DFT results

1. Na7Lu8MgS16 (R-3m): HSE06 calculated VBM–CBM gap 0.00 eV
2. La2SbTe (P4/mmm): r²SCAN+rVV10 calculated VBM–CBM gap 0.00 eV
3. AcMg2Ga2 (P4/mmm): r2SCAN calculated VBM–CBM gap 0.00 eV
4. Mg26CrO27 (I4/mmm): HSE06 calculated VBM–CBM gap 2.94 eV